At the transition-state theory on r2SCAN+rVV10 level, the reaction SiHCl3(g) → SiCl3* + H* (dissociative adsorption) at two neighbouring top atoms (bare Si and bare Si) on Si(111) surface with its remaining dangling bonds terminated by H (1.15 nm² cell) (remark: this method missed its lab check on barriers) shows a log10 of the rate constant of crossing the barrier in s⁻¹ (from the adsorbed state, 800 °C) of 11.6.
At the transition-state theory on ωB97M-V//r2SCAN+rVV10 level, the reaction La-O-H* + HfCl4 → La-O-HfCl3* + HCl (next cycle's ligand exchange; following O-H* + LaCp3 → O-La(C5H5)2* + CpH and then O-La(C5H5)2* + H2O → O-La(C5H5)(OH)* + CpH and then O-La(C5H5)(OH)* + H2O → O-La(OH)2* + CpH; the grafted La is bonded to two O and two OH of the surface) on α-cristobalite SiO2(101) with 4.9 single Si-OH groups per nm² (1.63 nm² cell) (remark: r2SCAN+rVV10 missed its lab check on barriers; a higher saddle may lie on the way; a lower path may exist; other bonds change too; the products lie above the transition state; the reference surface relaxed to a lower form) shows a log10 of the rate constant of crossing the barrier in s⁻¹ (from the adsorbed state, 100 °C) of -13.8, a log10 of the rate constant of crossing the barrier in s⁻¹ (from the adsorbed state, 200 °C) of -8.0, a log10 of the rate constant of crossing the barrier in s⁻¹ (from the adsorbed state, 300 °C) of -4.3 and a log10 of the rate constant of crossing the barrier in s⁻¹ (from the adsorbed state, 400 °C) of -1.7.
At the transition-state theory on RPBE//r2SCAN+rVV10 level, the reaction PH2C(CH3)3(g) → PHC(CH3)3* + H* (dissociative adsorption) at the two atoms of one dimer (bare Ge and bare Ge) on otherwise H-covered Ge(001) with a (2×1) reconstruction (2.56 nm² cell) (remark: r2SCAN+rVV10 missed its lab check on barriers) shows a log10 of the rate constant of crossing the barrier in s⁻¹ (from the adsorbed state, 300 °C) of 7.0, a log10 of the rate constant of crossing the barrier in s⁻¹ (from the adsorbed state, 400 °C) of 7.9 and a log10 of the rate constant of crossing the barrier in s⁻¹ (from the adsorbed state, 500 °C) of 8.6.
At the transition-state theory on rev-vdW-DF2//r2SCAN+rVV10 level, the reaction H* + H* → H2(g) (recombinative desorption) at the two atoms of one dimer (Si-H and Si-H) on H-covered Ge(001)-2×1, with its top layer of Si (2.56 nm² cell) (remark: r2SCAN+rVV10 missed its lab check on barriers) shows a log10 of the rate constant of crossing the barrier in s⁻¹ (300 °C) of -7.2, a log10 of the rate constant of crossing the barrier in s⁻¹ (400 °C) of -4.1 and a log10 of the rate constant of crossing the barrier in s⁻¹ (500 °C) of -1.8.